Computed values

[HSE06+D3(BJ)] ordered ZrS0.4Se1.6 (P-1, no. 2), Sb at the S position, 1 in every 4 substituted (remark: doubtful: it includes the strain energy of another functional's geometry): substitution energy = 3.25 eV
[r²SCAN+rVV10] NbVO5 (Pnma, no. 62), Zr at the Nb position, 1 in every 4 substituted: substitution energy = 0.43 eV
[HSE06] Pt3In2 (P63/mmc), Tl substituting for In (site 2 of 3), 1 in 16: substitution energy = 1.03 eV
[HSE06] Ti3IrPdIn3 (P-6, no. 174), Mo at the Ti position, 1 in every 9 substituted: substitution energy = 1.73 eV
[SCAN] purple plague (AuAl2) (Fm-3m), Sn substituting for Al, 1 in 16 (remark: doubtful: it includes the strain energy of another functional's geometry): substitution energy = 1.01 eV
[MS1] Mg2MnIr5B2 (P4/mbm, no. 127), Pd at the Ir position (4-fold site), 1 in every 20 substituted (remark: not the ground state; doubtful: it includes the strain energy of another functional's geometry): substitution energy = 0.24 eV
[r2SCAN] LiTl4F5 (I4/m), Cl substituting for F (2-fold site), 1 in 15 (remark: doubtful: it includes the strain energy of another functional's geometry): substitution energy = 2.69 eV
[MACE-MPA-0 (machine-learned potential)] Ba5P4 (Cmce), Cs substituting for Ba (14-fold site), 1 in 20: substitution energy = 1.15 eV
[r2SCAN] Ca2GaAl (Cmcm), In substituting for Ga, 1 in 8: substitution energy = 0.14 eV
[mBEEF] Zr6NO (R-3, no. 148), As at the N position, 1 in every 4 substituted (remark: doubtful: it includes the strain energy of another functional's geometry): substitution energy = 2.86 eV
[LDA] Al5BN3As3 (P3m1, no. 156), Si at the As position (site 3 of 3), 1 in every 12 substituted (remark: doubtful: it includes the strain energy of another functional's geometry): substitution energy = 0.84 eV
[vdW-DF-cx] BaLaAl2Ge2 (P-3m1, no. 164), Hg at the Al position, 1 in every 8 substituted (remark: doubtful: it includes the strain energy of another functional's geometry): substitution energy = -0.51 eV
[vdW-DF-cx] D024 TiPd3, Au at the Ti position (site 2 of 2), 1 in every 12 substituted (remark: doubtful: it includes the strain energy of another functional's geometry): substitution energy = 1.72 eV
[r2SCAN] V3Mn4Si (R-3m), As substituting for Si, 1 in 4 (remark: doubtful): substitution energy = 1.13 eV
[optB88-vdW] ZrI2Cl (Ama2, no. 40), Ta at the Zr position, 1 in every 8 substituted: substitution energy = 2.82 eV
[LDA] rhombohedral aluminium carbide (R-3m, no. 166), Re at the Al position (4-fold site), 1 in every 28 substituted (remark: doubtful: it includes the strain energy of another functional's geometry): substitution energy = 3.95 eV
[PBEsol] GaAl4PAs4 (P1, no. 1), S at the As position (site 4 of 4), 1 in every 12 substituted (remark: doubtful): substitution energy = -0.02 eV
[r2SCAN] TiNbAlC (P-3m1), Ta substituting for Ti, 1 in 8 (remark: doubtful): substitution energy = 0.15 eV
[PET-OMat-S (machine-learned potential)] Pt3B (P6322, no. 182), P at the B position, 1 in every 6 substituted: substitution energy = -0.19 eV
[HSE06] Ag2SnSiTe4 (Fmm2), Au substituting for Sn, 1 in 4 (remark: doubtful: it includes the strain energy of another functional's geometry): substitution energy = 0.42 eV
[PBEsol] In5Al3As8 (Cm), Fe substituting for Al (site 2 of 3), 1 in 6 (remark: doubtful): substitution energy = 2.21 eV
[LDA] SrZnGa (P63/mmc, no. 194), Cd at the Zn position, 1 in every 8 substituted (remark: doubtful: it includes the strain energy of another functional's geometry): substitution energy = -0.10 eV
[GAM] Ta2Nb3VC3 (P3m1), Cr substituting for V, 1 in 4: substitution energy = 0.91 eV
[HSE06] Hg2Zn5Se2Te5 (P1), Al substituting for Hg (next to 4 Te), 1 in 4 (remark: doubtful: it includes the strain energy of another functional's geometry): substitution energy = 0.41 eV